First-principles data

compound & space group & system & method & result \\
\hline
Au$_{2}$Ag & Fddd & $\mathrm{Cd_{Ag}}$ defect, 1 in 8 & BLYP & electronic density of states near the Fermi level (within about 0.4 eV) 0.280 states/eV per atom \\
Zn$_{6}$GeO$_{8}$ & Fm-3m & - & PBE0 & calculated energy gap 3.81 eV \\
(11-20)-oriented LiTbSe$_{2}$ surface & R-3m & 4.0 Å film & PBEsol & vacuum work function 4.48 eV \\
CuInTe2 & Pmn21 & (100) surface, 8.8 Å film & HISS+SOC & conduction band minimum below the vacuum level 3.87 eV \\